LaNiRhSn2 in P4/nmm by PET-OMat-S (machine-learned potential) => volume 21.2 Å³ per atom
rubidium potassium copper arsenide (Rb2KCu3As2) in R-3m, rhombohedral by GGA-PBEsol => volume 25.8 Å³ per atom